r2SCAN meta-GGA gives a (10-10)-oriented Nb14InLi13O28 surface (P-3) (remark: may be polar) a surface energy γ of 1.76 J/m^2.

r2SCAN meta-GGA gives a (10-10)-oriented Ni3Hf surface (P6_3/mmc) (no spin) a surface energy γ of 2.47 J/m^2.